{"formula": "Al2GeO5", "sg": "Pnnm", "xc": "G0W0 from r2SCAN, with spin-orbit coupling where it matters, averaged at 300 K, over all directions", "G₀W₀ mean hole effective mass m_h* [mₑ]": 2.99}
{"formula": "ZrPbSi2Se6", "sg": "No. 149", "case": "start: r²SCAN, carriers: holes", "xc": "G0W0 from r2SCAN, with spin-orbit coupling where it matters, averaged at 300 K, over all directions", "G₀W₀ mean hole effective mass m_h* [mₑ]": 0.68}
{"formula": "AlCdMgBiTe2", "sg": "No. 156", "case": "start: r²SCAN, carriers: holes", "xc": "G0W0 from r2SCAN, with spin-orbit coupling where it matters, averaged at 300 K, over all directions", "G₀W₀ mean hole effective mass m_h* [mₑ]": 0.14}
{"formula": "HfRa2O4", "sg": "No. 139", "xc": "G0W0 from r2SCAN, with spin-orbit coupling where it matters, averaged at 300 K, over all directions", "G₀W₀ mean hole effective mass m_h* [mₑ]": 1.33}
{"formula": "W4Sn3S11", "sg": "No. 143", "case": "start: r²SCAN, carriers: holes", "xc": "G0W0 from r2SCAN, with spin-orbit coupling where it matters, averaged at 300 K, over all directions", "G₀W₀ mean hole effective mass m_h* [mₑ]": 0.84}
{"formula": "ZnSiAs2", "sg": "No. 33", "case": "start: r²SCAN, carriers: holes", "xc": "G0W0 from r2SCAN, with spin-orbit coupling where it matters, averaged at 300 K, over all directions", "G₀W₀ mean hole effective mass m_h* [mₑ]": 0.41}
{"formula": "ScSbTe3", "sg": "No. 160", "case": "start: r²SCAN, carriers: holes", "xc": "G0W0 from r2SCAN, with spin-orbit coupling where it matters, averaged at 300 K, over all directions", "G₀W₀ mean hole effective mass m_h* [mₑ]": 0.27}
{"formula": "Zn2Sc3SbS8", "sg": "R-3m", "case": "start: HSE06, carriers: holes", "xc": "G0W0 from HSE06, with spin-orbit coupling where it matters, averaged at 300 K, over all directions", "G₀W₀ mean hole effective mass m_h* [mₑ]": 0.70}
{"formula": "ZnInSbTe", "sg": "R3m", "case": "start: r²SCAN, carriers: holes", "xc": "G0W0 from r2SCAN, with spin-orbit coupling where it matters, averaged at 300 K, over all directions", "G₀W₀ mean hole effective mass m_h* [mₑ]": 0.18}
{"formula": "anatase HfO2", "sg": "No. 141", "xc": "G0W0 from r2SCAN, with spin-orbit coupling where it matters, averaged at 300 K, over all directions", "G₀W₀ mean hole effective mass m_h* [mₑ]": 1.75}
{"formula": "ScInS2", "sg": "R-3m", "xc": "G0W0 from r2SCAN, with spin-orbit coupling where it matters, averaged at 300 K, over all directions", "G₀W₀ mean hole effective mass m_h* [mₑ]": 0.34}
{"formula": "ordered Hf0.5Zr0.5O2", "sg": "No. 51", "case": "start: r²SCAN, carriers: holes", "xc": "G0W0 from r2SCAN, with spin-orbit coupling where it matters, averaged at 300 K, over all directions", "G₀W₀ mean hole effective mass m_h* [mₑ]": 2.04}
{"formula": "ordered Ge0.25Si0.75C", "sg": "No. 26", "xc": "G0W0 from r2SCAN, with spin-orbit coupling where it matters, averaged at 300 K, over all directions", "G₀W₀ mean hole effective mass m_h* [mₑ]": 0.85}
{"formula": "defect chalcopyrite Al2CdS4", "sg": "No. 82", "xc": "G0W0 from r2SCAN, with spin-orbit coupling where it matters, averaged at 300 K, over all directions", "G₀W₀ mean hole effective mass m_h* [mₑ]": 2.40}